Calculated properties

- Sc8SnPb3N2 (space group Amm2): DFT (PBEsol) DOS near EF (about ±0.4 eV) 0.617 states/eV per atom
- tungsten: DFT-LDA DOS near EF (about ±0.4 eV) 0.501 states/eV per atom, highest zone-center phonon frequency of the computed cell 174.5 cm^-1
- In₄NP₂Sb (space group No. 156), P3m1 ordered phase, 40% dissimilar pairs: r2SCAN meta-GGA DOS near EF (about ±0.4 eV) 0.102 states/eV per atom
- molybdenum germanide (Mo₅Ge₃) (space group No. 140), uniaxial strain ε = -1.5% along [110]: HSE06 hybrid DFT DOS near EF (about ±0.4 eV) 0.499 states/eV per atom